Calculated properties

| Crystal | Symmetry | Case | Functional | Remark | Formation energy [eV] |
|---|---|---|---|---|---|
| orthorhombic SrPb₂F₆ (strontium lead fluoride) | Immm | neutral native Sr interstitial, pure-element reservoirs, 36-atom supercell | rSCAN | doubtful: it includes the strain energy of another functional's geometry | -1.12 |
| monoclinic Nb₂RuSi₂ (niobium ruthenium silicide) | C2/m | neutral vacant Nb site, pure-element reservoirs, 30-atom supercell | r²SCAN+D3(BJ) | - | 3.32 |
| tetragonal intermetallic Mg₁₂In₃Bi | P4/mmm | neutral C interstitial, pure-element reservoirs, 32-atom supercell | vdW-DF3-opt2 | doubtful: it includes the strain energy of another functional's geometry | 0.41 |
| Ca2HgBr6 | C2/m | neutral Br vacancy (next to 2 Ca and 1 Hg), 27-atom cell, from the pure elements | rVV10 | - | 2.65 |
| tetragonal intermetallic NbCuAl | I4mm | neutral vacant Nb site, pure-element reservoirs, 27-atom supercell | HSE06 | doubtful: it includes the strain energy of another functional's geometry | 2.56 |
| rhombohedral intermetallic Ca₄In₃ | R-3 | neutral vacant Ca site (next to 2 Ca and 6 In), In-rich limit, 28-atom supercell | r2SCAN | - | -0.26 |
| Hf2BTe | R-3m | neutral Te-on-B antisite, 28-atom cell, from the pure elements | optB88-vdW | doubtful: it includes the strain energy of another functional's geometry | 1.87 |
| trigonal Ta₅WAl₂C₄ (tantalum tungsten aluminum carbide) | P-3m1 | neutral antisite W on the Ta sublattice (site 3 of 3), pure-element reservoirs, 48-atom supercell | OFR2 | doubtful: it includes the strain energy of another functional's geometry | 1.88 |
| monoclinic Sc₈C₅ (scandium carbide) | C2/m | neutral vacant Sc site (site 3 of 3), Sc-rich limit, 26-atom supercell | OFR2 | doubtful: it includes the strain energy of another functional's geometry | 4.36 |
| hexagonal Hf₄GaC₂Se | P-6m2 | neutral vacant Hf site (site 1 of 2), pure-element reservoirs, 32-atom supercell | PBEsol | - | 4.50 |
| VTa4NbC6 | P3m1 | neutral Nb vacancy, 48-atom cell, from the pure elements | PBEsol | - | 4.72 |
| rhombohedral ordered Ga₀.₅Al₀.₅Sb | R3m | neutral Cu interstitial, pure-element reservoirs, 32-atom supercell | r2SCAN | - | 1.73 |
| WMoSeTe3 | - | neutral Mo-on-W antisite in a sheet, 36-atom cell, from the pure elements | r2SCAN | - | -0.59 |
| orthorhombic Ge₅Si₂C | Cmm2 | neutral native Ge interstitial, pure-element reservoirs, 32-atom supercell | LDA | doubtful: it includes the strain energy of another functional's geometry | 1.37 |
| tetragonal Ca₄Au₃Sb (calcium gold antimonide) | I4/mmm | neutral vacant Sb site, pure-element reservoirs, 32-atom supercell | mBEEF | doubtful: it includes the strain energy of another functional's geometry | 1.90 |
| monoclinic YSc₂InN₄ (yttrium scandium indium nitride) | C2/m | neutral vacant N site (next to 1 In, 4 Sc and 1 Y), pure-element reservoirs, 32-atom supercell | PBEsol | - | 2.77 |
| tetragonal B₄P₂AsSb | P-4m2 | neutral vacant P site, pure-element reservoirs, 32-atom supercell | PET-OMat-S (machine-learned potential) | doubtful: the cell, or its vacuum, may be too small for this result | 4.43 |
| tetragonal intermetallic WPt₆Zn | P4/mmm | neutral He interstitial, pure-element reservoirs, 32-atom supercell | HSE06 | doubtful: it includes the strain energy of another functional's geometry | 4.41 |
| trigonal intermetallic Zr₃NiCu₂Al₃ | P31m | neutral antisite Cu on the Zr sublattice, pure-element reservoirs, 27-atom supercell | PBEsol | - | 2.21 |
| PtPdNi2Si2 | P4mm | neutral Pd-on-Si antisite (next to 4 Ni, 4 Pd and 1 Pt), 24-atom cell, from the pure elements | r2SCAN | - | 2.93 |
| tetragonal intermetallic Co₂NiAl | I-4m2 | neutral vacant Ni site, pure-element reservoirs, 32-atom supercell | PBEsol | - | 1.69 |
| hexagonal intermetallic ZrNiAuAl | P-6m2 | neutral vacant Au site, pure-element reservoirs, 32-atom supercell | PET-OMAD-S (machine-learned potential) | - | 2.03 |
| orthorhombic Sr₂CaMoN₄ (strontium calcium molybdenum nitride) | Pmn2₁ | neutral native Sr interstitial, pure-element reservoirs, 32-atom supercell | r2SCAN | - | 2.18 |
| Sr2ZnGa3Al4 | P-4m2 | neutral Sr vacancy, 40-atom cell, from the pure elements | HSE06 | doubtful: it includes the strain energy of another functional's geometry | 3.04 |